First-principles data

densified glassy SiO2, one Kr atom by transition-state theory on r²SCAN+rVV10 (remark: not checked against measurements; the glass is a bond-switching model; uncertain by an order of magnitude or more; a real film may be far more permeable) -> decadic logarithm of the gas permeability coefficient in mol/(m s Pa), low-concentration limit, 25 °C, median of 5 model cells -66.9, decadic logarithm of the gas permeability coefficient in mol/(m s Pa), low-concentration limit, 200 °C, median of 5 model cells -47.6, decadic logarithm of the gas permeability coefficient in mol/(m s Pa), low-concentration limit, 400 °C, median of 5 model cells -37.8, decadic logarithm of the gas permeability coefficient in mol/(m s Pa), low-concentration limit, 900 °C, median of 5 model cells -27.8